interstitial H near the interface of monoclinic HfO2(001) on amorphous SiO2, 1.5 Å into the amorphous SiO2 from interface 1, bonded to 1 O at charge +1, bonded to 1 Hf + 1 Si at charge -1; TASK (remark: one site in one model; shallow levels aren't counted); stable charge state with the Fermi level at the VBM of monoclinic HfO2: 1 e; stable q for EF = CBM of monoclinic HfO2: -1 e